Simulation summary

formula	symmetry	case	theory	remark	result	expt.
monoclinic La2MgO6Ti	No. 12	-	B3PW91	-	calculated minimum direct band gap 5.313 eV	-
tetragonal CGe13	No. 119	-2% (001) biaxial strain	PET-OMAD-S (machine-learned potential)	-	mean atomic volume 20.5 Å³ per atom	-
SiBr4	I-42m	-	evGW@r2SCAN	-	calculated band-gap energy 8.02 eV	-
tetragonal BaCu2F2S2Sr	No. 99	+3.6% [110]/[001] shear strain	r2SCAN+D4	-	static dielectric constant 12.5	-
orthorhombic Mo2Te8TiW	No. 25	-	LAK	doubtful: the cell's symmetry or starting geometry may have kept it from a lower structure	density of states within about 0.4 eV of the Fermi energy 0.433 states/eV per atom	-
monoclinic As4K3RbSn2	No. 8	-	DFT (r2SCAN)	-	calculated band-gap energy 1.28 eV	-
trigonal MgS6Se2Zn7	No. 156	same cell size and shape as CdZn7S6Se2	hybrid DFT (HSE06)	-	calculated minimum direct band gap 2.663 eV	-
phase III nitrate of potash	-	-	optB86b-vdW	doubtful: it relaxed to a cell whose proportions differ from the given one's by over 8%	E_form -1.16 eV per atom	KNO3 (niter, Pnma): formation enthalpy -117.76 kcal/mol, or -1.0213 eV/atom (298 K)